Task: estimate the r2SCAN+D3(BJ) result for monoclinic Ga2 In2 S1 Se3 (Pm, monoclinic) (-3% equibiaxial strain in (001)) (remark: without LO-TO splitting).
Answer: top zone-centre optical mode 321 cm⁻¹

Task: estimate the r2SCAN meta-GGA result for orthorhombic Al2 As1 Bi1 In2 Sb2 (Fmm2, orthorhombic) (remark: without LO-TO splitting).
Answer: top zone-centre optical mode 322 cm⁻¹

Q: What does SevenNet-0 (machine-learned potential) give for hexagonal Cu2 Eu2 Ge1 Si1 (P-6m2, hexagonal) (using the Ca2Cu2SiGe cell parameters) (remark: without LO-TO splitting)?
A: The top zone-centre optical mode is 285 cm⁻¹.

Q: What does DFT (PBEsol) give for Ba3SiO (Imma) (at 1.5 GPa) (remark: without LO-TO splitting)?
A: The top zone-centre optical mode is 327 cm⁻¹.

Q: What does r2SCAN meta-GGA give for tetragonal Al1 Ba4 Mg1 (P4/mmm, tetragonal) (using the Ba4MgIn cell parameters) (remark: without LO-TO splitting)?
A: The top zone-centre optical mode is 160 cm⁻¹.

Q: What does DFT (PBEsol) give for trigonal Al1 Ga5 P3 Sb3 (P3m1, trigonal) (remark: without LO-TO splitting)?
A: The top zone-centre optical mode is 423 cm⁻¹.

Task: estimate the r2SCAN meta-GGA result for HfGe2TiO8 (Imm2) (remark: without LO-TO splitting).
Answer: top zone-centre optical mode 848 cm⁻¹

Task: estimate the DFT (PBEsol) result for rhombohedral Ag1 Au2 Zn4 (R-3m, rhombohedral) (remark: without LO-TO splitting).
Answer: top zone-centre optical mode 195 cm⁻¹

Task: estimate the DFT (PBEsol) result for orthorhombic Ga2 In1 P2 Sb1 (Imm2, orthorhombic) (remark: doubtful: differences from other cells or methods may come from unequal k-meshes, smearings or other settings; without LO-TO splitting).
Answer: top zone-centre optical mode 328 cm⁻¹

Task: estimate the r2SCAN meta-GGA result for Au2HgSiTe4 (I-42m) (remark: without LO-TO splitting).
Answer: top zone-centre optical mode 326 cm⁻¹

Task: estimate the DFT (PBEsol) result for Sc2InN3 (I4/mmm) (at 5 GPa) (remark: without LO-TO splitting).
Answer: top zone-centre optical mode 588 cm⁻¹

Task: estimate the SevenNet-l3i5 (machine-learned potential) result for BaCaPtAl (R3m) (remark: without LO-TO splitting).
Answer: top zone-centre optical mode 292 cm⁻¹

Q: What does DFT (PBEsol) give for cubic Bi1 In1 O2 Y6 (Fm-3m, cubic) (remark: without LO-TO splitting)?
A: The top zone-centre optical mode is 381 cm⁻¹.

Q: What does EAM (force field) give for MoPd5 (Cmmm) (remark: without LO-TO splitting)?
A: The top zone-centre optical mode is 207 cm⁻¹.

Q: What does DFT (PBEsol) give for orthorhombic Al5 P3 Sb2 (Imm2, orthorhombic) (remark: without LO-TO splitting)?
A: The top zone-centre optical mode is 429 cm⁻¹.

Task: estimate the DFT (PBEsol) result for ScAg2InO4 (P-3m1) (remark: without LO-TO splitting).
Answer: top zone-centre optical mode 658 cm⁻¹

Q: What does HSE06 hybrid DFT give for Ta3MoW4 (P4/mmm) (remark: without LO-TO splitting)?
A: The top zone-centre optical mode is 265 cm⁻¹.

Task: estimate the r2SCAN meta-GGA result for triclinic Au1 O8 Rb1 Se2 (P-1, triclinic) (remark: without LO-TO splitting).
Answer: top zone-centre optical mode 970 cm⁻¹

Task: estimate the DFT (PBEsol) result for tetragonal Al5 Co4 Nb1 (P4/mmm, tetragonal) (remark: without LO-TO splitting).
Answer: top zone-centre optical mode 411 cm⁻¹

Task: estimate the HSE06 hybrid DFT result for orthorhombic Rh1 W1 (Pmma, orthorhombic) (+1.2% equibiaxial strain in (010)) (remark: without LO-TO splitting).
Answer: top zone-centre optical mode 207 cm⁻¹

Task: estimate the DFT-LDA result for orthorhombic Ag1 H1 S1 (Aem2, orthorhombic) (remark: doubtful: it relaxed to a cell whose proportions differ from the given one's by over 8%; without LO-TO splitting).
Answer: top zone-centre optical mode 2108 cm⁻¹

Task: estimate the DFT (PBEsol) result for Cs2Ca2AsSb (P4mm) (remark: without LO-TO splitting).
Answer: top zone-centre optical mode 204 cm⁻¹

Q: What does r2SCAN+D3(BJ) give for trigonal Pt1 S3 Te1 Zr1 (P3m1, trigonal) (+0.5% equibiaxial strain in (0001)) (remark: without LO-TO splitting)?
A: The top zone-centre optical mode is 325 cm⁻¹.

Task: estimate the Stillinger-Weber (force field) result for rhombohedral Cd3 Hg1 S2 Se2 (R3m, rhombohedral) (shear strain of +1.12% between the [0001] and [11-20] directions) (remark: without LO-TO splitting).
Answer: top zone-centre optical mode 363 cm⁻¹